## HfSi5C6 (R3), +3% biaxial strain in the (0001) plane, other dimensions held
rMS-RPBEl results
E_strain: 31.78 meV atom⁻¹
avg. in-plane stress (+ = tension): 14.21 GPa

## BeMg2Te5Zn2 (R3m), uniaxial [1-100] strain of +1.2%
PBEsol results
E_strain: 0.675 meV atom⁻¹
uniaxial tensile stress (negative in compression): 0.629 GPa

## HfPt3S8 (P-3m1), -1.5% (0001) biaxial strain
optB88-vdW results
E_strain: 5.617 meV atom⁻¹
avg. in-plane stress (+ = tension): -3.027 GPa

## Cr3Si-type Nb3Sb, -1.2% (110) biaxial strain
PET-MAD-S 1.6 (machine-learned potential) results
E_strain: 4.642 meV atom⁻¹
avg. in-plane stress (+ = tension): -3.466 GPa

## cuprite Cu2O, uniaxial [111] strain of +1.5%
rigid-ion Morse (force field) results
E_strain: 0.487 meV atom⁻¹
uniaxial tensile stress (negative in compression): 0.795 GPa

## wurtzite GaN (P63mc), +1% biaxial strain in the (11-20) plane
AM05 results
E_strain: 2.497 meV atom⁻¹
avg. in-plane stress (+ = tension): 3.802 GPa

## CdInPS (R3m), uniaxial [0001] strain of -1.2%
r²SCAN results
E_strain: 1.122 meV atom⁻¹
uniaxial tensile stress (negative in compression): -1.091 GPa

## Cu2GeS2Te (Imm2), +1% uniaxial strain along [010]
SevenNet-l3i5 (machine-learned potential) results
E_strain: 0.429 meV atom⁻¹
uniaxial tensile stress (negative in compression): 0.642 GPa

## IrPt10Rh (I4/mmm), -1.5% (001) biaxial strain
PET-OMAD-S (machine-learned potential) results
E_strain: 5.773 meV atom⁻¹
avg. in-plane stress (+ = tension): -4.470 GPa

## KNa2PO3S (Cm), -1.5% biaxial strain in the (001) plane, other dimensions held
MACE-MPA-0 (machine-learned potential) results
E_strain: 1.841 meV atom⁻¹
avg. in-plane stress (+ = tension): -1.184 GPa

## zinc-blende CdSe (F-43m), -0.8% uniaxial strain along [111]
WC results
E_strain: 0.528 meV atom⁻¹
uniaxial tensile stress (negative in compression): -0.454 GPa

## BaLaNO (R3m), +0.5% biaxial strain in the (10-10) plane
MACE-MPA-0 (machine-learned potential) results
E_strain: 0.501 meV atom⁻¹
avg. in-plane stress (+ = tension): 0.797 GPa

## AgGaMg2Te4 (I-42m), uniaxial [001] strain of +4.5%
PET-OMAD-S (machine-learned potential) results
E_strain: 5.632 meV atom⁻¹
uniaxial tensile stress (negative in compression): 1.299 GPa

## AuCuI4RbTl (C2), uniaxial [100] strain of +0.5%
PET-OMat-S (machine-learned potential) results
E_strain: 0.042 meV atom⁻¹
uniaxial tensile stress (negative in compression): 0.058 GPa

## HfTi2S6 (P-31m), -1.5% biaxial strain in the (0001) plane
LDA results
E_strain: 4.654 meV atom⁻¹
avg. in-plane stress (+ = tension): -2.677 GPa

## tetradymite (Bi2Te2S) (R-3m), +2.25% shear strain between [1-100] and [0001]
r2SCAN+rVV10 results
E_strain: 0.732 meV atom⁻¹
shearing stress: 0.310 GPa

## Ba2CaO4Sr (P2/m), +3.6% shear, axes [100] and [010]
MACE-MPA-0+D3(BJ) (machine-learned potential) results
E_strain: 3.421 meV atom⁻¹
shearing stress: 1.667 GPa

## AuGeLu (P63mc), uniaxial [1-100] strain of -1%
r²SCAN results
E_strain: 0.738 meV atom⁻¹
uniaxial tensile stress (negative in compression): -1.182 GPa

## W (Pm-3n), +1% uniaxial strain along [110]
GFN1-xTB (tight binding) results
E_strain: 0.616 meV atom⁻¹
uniaxial tensile stress (negative in compression): 1.151 GPa

## A-type La2O3, +3.6% shear, axes [0001] and [11-20]
PBEsol results
E_strain: 4.178 meV atom⁻¹
shearing stress: 2.333 GPa

## CaNPt (P42/mmc), +3% (110) biaxial strain
PET-MAD-S 1.6 (machine-learned potential) results
E_strain: 8.677 meV atom⁻¹
avg. in-plane stress (+ = tension): 2.556 GPa

## Ag2CsF6Rh (R-3), uniaxial [11-20] strain of -0.8%
PBEsol results
E_strain: 0.090 meV atom⁻¹
uniaxial tensile stress (negative in compression): -0.204 GPa

## Ga3NP2 (Imm2), +1.6% biaxial strain in the (001) plane, other dimensions held
MS-PBEl results
E_strain: 6.415 meV atom⁻¹
avg. in-plane stress (+ = tension): 3.102 GPa

## Cu2SnTe3 (Imm2), +1% biaxial strain in the (010) plane
HSE06 results
E_strain: 1.709 meV atom⁻¹
avg. in-plane stress (+ = tension): 0.929 GPa